Computed values

## TaNbMo$_2$C$_2$ [P3m1], neutral vacant carbon site (next to 3 Mo and 3 Nb), 24-atom supercell, referenced to the pure elements
DFT (LDA) results
remark: doubtful: it includes the strain energy of another functional's geometry
E$_{form}$: 2.5 eV

## YAg$_8$Al$_4$ [C2/m], silver-site lithium (12-fold site), on 1 of 16 sublattice sites
DFT (r2SCAN) results
N(E) within ~0.4 eV of E$_F$: 0.318 states/eV per atom

## Tl2CdGeSe4 [I-42m], neutral Tl vacancy, 32-atom cell, from the pure elements
hybrid DFT (HSE06) results
remark: doubtful: it includes the strain energy of another functional's geometry
E$_{form}$: 1.5 eV

## Ta$_5$Mo$_3$ [I4mm], tantalum-site vanadium (site 1 of 4), on 1 of 20 sublattice sites
DFT (PBEsol) results
N(E) within ~0.4 eV of E$_F$: 0.882 states/eV per atom

## Sn$_4$Ge$_4$Se$_5$Te$_3$ [Pm], 2D form, 1L nanosheet
r²SCAN+rVV10 results
remark: doubtful: the cells may differ in a second way, such as a distortion that only some of them made, so their differences needn't come from the stated change
energy of cleavage: 0.6 J/m^2

## Ag4SSe [P4mm], Pb substituting for Ag, 1 in 16
DFT (PBEsol) results
substitution energy: 0.4 eV

## AgSn4Se5 [I4/m], (110) surface, 19.6 Å film
PET-OMAD-S (machine-learned potential) results
γ$_{surf}$: 0.4 J/m^2

## NiVO$_4$ [Imma], vanadium-site tin, on 1 of 6 sublattice sites
optB88-vdW results
remark: doubtful: the moment doesn't fit the electron count, so bands are partly filled on this k-mesh
net spin magnetic moment per cell: 4.159 μ_B
largest single-site spin moment (m$_{max}$): 0.657 μ_B

## AlGaGeO$_5$ [Cmc2$_1$]
DFT (PBEsol) results
volume per atom: 10 A^3/atom

## YTaGe [I4/mmm], neutral tantalum self-interstitial, 30-atom supercell, referenced to the pure elements
DFT (PBEsol) results
E$_{form}$: 4.4 eV

## Nb5Ru3 [P4/mmm], neutral Ru vacancy (site 2 of 2), 32-atom cell, Ru-rich
mBEEF results
remark: doubtful: it includes the strain energy of another functional's geometry
E$_{form}$: 1.9 eV

## Sc6CuTe2 [P-62m], neutral Cu-on-Te antisite, 27-atom cell, from the pure elements
hybrid DFT (HSE06) results
remark: doubtful: it includes the strain energy of another functional's geometry
E$_{form}$: 3.2 eV

## ordered Ge$_{3.5}$Si$_{2.5}$C [R3m], germanium-site tin (site 7 of 7), on 1 of 21 sublattice sites
DFT (PBEsol) results
N(E) within ~0.4 eV of E$_F$: 0.129 states/eV per atom

## InGa$_5$AsSb$_5$ [P2], neutral vacant gallium site (site 1 of 3), supercell size: 24 atoms
OFR2 results
computed HOMO-LUMO gap: 0.000 eV

## Co$_2$PtPdSi$_2$ [P4mm], neutral vacant silicon site (next to 4 Co, 1 Pd and 4 Pt), 24-atom supercell, referenced to the pure elements
optPBE-vdW results
E$_{form}$: 2.8 eV

## Ti2Mo6CN3 [C2], neutral N vacancy (next to 6 Mo), 36-atom cell
DFT (LDA) results
N(E) within ~0.4 eV of E$_F$: 0.529 states/eV per atom

## Ca$_5$MgS$_6$ (010) surface [C2/m], d$_{slab}$ = 5.9 Å
DFT (r2SCAN) results
ionization potential: 4.1 eV

## La$_5$GaAl$_2$ [I4/mcm], neutral vacant gallium site, 32-atom supercell, referenced to the pure elements
SOGGA results
remark: doubtful: it includes the strain energy of another functional's geometry
E$_{form}$: 2.0 eV

## Ge$_8$Se$_2$TeS$_5$ [Cm]
GW (G0W0@HSE06) results
remark: doubtful
absorption edge at α = 10 μm⁻¹: 0.910 eV
spectral reflectance at 589 nm: 62.85 %
index of refraction n for 589 nm light: 5.234
k (589 nm): 4.182
index of refraction n for 193 nm light: 1.399
k (193 nm): 2.118

## sodium azide (NaN$_3$) [R$\bar{3}$m], (10$\bar{1}$0) face, d$_{slab}$ = 8.4 Å
HSE12s results
ionization potential: 5.0 eV

## HfZrRuCo (110) surface [F$\bar{4}$3m], d$_{slab}$ = 9.0 Å
EV93 results
net spin moment: 0.1 μB per atom

## RbTlS [R3m], rubidium-site radium, on 1 of 12 sublattice sites
hybrid DFT (HSE06) results
computed widest band gap in the vicinity of the Fermi level: 1.393 eV
computed HOMO-LUMO gap: 0.554 eV
net spin magnetic moment per cell: 1 μ_B
largest single-site spin moment (m$_{max}$): 0.093 μ_B

## NaGe$_6$ [Cmcm]
DFT (LDA) results
computed band-gap energy: 0.0 eV

## CaAgPb$_2$ [P4/nmm]
DFT (r2SCAN) results
computed band-gap energy: 0.0 eV